ZrFe₄P₁₂ (space group Im3̄) / r²SCAN / ratio of absorption cross-section to particle volume for a small sphere suspended in water at wavelengths of 400 to 700 nm: 6.8 μm²/μm³ / ratio of absorption cross-section to particle volume for a small sphere suspended in water at wavelengths of 700 to 1350 nm: 3.0 μm²/μm³
LaHf2Ir2 (space group I4/mmm) / r²SCAN / ratio of absorption cross-section to particle volume for a small sphere suspended in water at wavelengths of 400 to 700 nm: 15 μm²/μm³ / ratio of absorption cross-section to particle volume for a small sphere suspended in water at wavelengths of 700 to 1350 nm: 6.0 μm²/μm³
LaYPdAu (space group F-43m) / r²SCAN / ratio of absorption cross-section to particle volume for a small sphere suspended in water at wavelengths of 400 to 700 nm: 23 μm²/μm³ / ratio of absorption cross-section to particle volume for a small sphere suspended in water at wavelengths of 700 to 1350 nm: 11 μm²/μm³
MnPd₆As (space group P4/mmm) / r²SCAN / ratio of absorption cross-section to particle volume for a small sphere suspended in water at wavelengths of 400 to 700 nm: 12 μm²/μm³ / ratio of absorption cross-section to particle volume for a small sphere suspended in water at wavelengths of 700 to 1350 nm: 3.9 μm²/μm³